At the HSE level, Bi2O5Se (space group Cm) shows a calculated energy band gap of 3.25 eV.
At the HSE level, AlNaSi (space group P4/nmm) shows a calculated energy band gap of 0.00 eV. In experiments on it, the band gap is 0 eV (a metal, no gap).